DFT results

We ran LDA on a (100) film of ReCoB (about 8 Å thick, with Au for the outermost Co) and found that its N(E) within ~0.2 eV of EF is 0.672 states/eV per atom.
We ran r2SCAN on a neutral Cd vacancy in Cd2SnO4 (space group Pbam) (28-atom cell, from the pure elements) (remark: doubtful: it includes the strain energy of another functional's geometry) and found that its formation enthalpy is 5.28 eV.
We ran PBE on a neutral Si-site vacancy (VSi) (next to 2 Co, 2 Ni and 6 Si) in orthorhombic CoNi3Si8 (space group #47) (24 atoms per supercell, pure elements as reference) (remark: doubtful: it includes the strain energy of another functional's geometry) and found that its formation enthalpy is 1.52 eV.
When the (001) surface of β-PtI2 (space group P21/c) (6.8 Å film) is calculated with PBEsol, the electron affinity is 5.17 eV.